compound  symmetry  system  method  remark  resonant phonon-scattering frequency [THz]
3C-SiC  F-43m  interstitial Ni, neutral  PBEsol (partly with r2SCAN force constants) + T-matrix  not checked against measurements  4.9